Computed values

Q: What does rev-vdW-DF2//r²SCAN+rVV10 give for the reaction O(surface) + 2 HCl(g) → 2 Cl(surface) + H2O(g) on initially bare anatase TiO2(101), after replacing 1.7 O per nm² by 2 Cl each (1.16 nm² cell) (remark: not checked against measurements)?
A: The mean reaction energy (from zero up to this coverage) is -0.86 eV and the mean reaction energy (from 0.9 per nm² up to this coverage) is -0.87 eV.

Q: What does rev-vdW-DF2//r²SCAN+rVV10 give for the reaction F(g) → F(surface) on clean Ru(0001) surface after uptake of 1.3 F atoms/nm² (surface unit cell of 0.76 nm²) (remark: r2SCAN+rVV10 missed its lab check)?
A: The mean reaction energy (from zero up to this coverage) is -4.28 eV.

Q: What does r²SCAN+rVV10 give for the reaction H(surface) + 1/2 I2(g) → I(surface) + 1/2 H2(g) on Ge(111) with one H on every top Ge atom after H→I exchange of 4.8 per nm² (surface unit cell of 1.25 nm²) (remark: this method missed its lab check on metals)?
A: The mean reaction energy (from zero up to this coverage) is -0.99 eV.

Q: What does HSE06//r²SCAN+rVV10 give for the reaction O(surface) + 2 HCl(g) → 2 Cl(surface) + H2O(g) on initially bare monoclinic HfO2 (-111) surface after exchanging 0.8 O nm⁻² for 2 Cl apiece (surface unit cell of 1.31 nm²) (remark: not checked against measurements)?
A: The mean reaction energy (from zero up to this coverage) is -2.03 eV.